{"compound": "largely disordered BeW on an a-Al2O3 substrate, with 4.5 interfacial O atoms per nm²", "method": "r2SCAN", "remark": "a learned potential made the glass; this method failed its lab check", "effective work function [eV]": 4.412}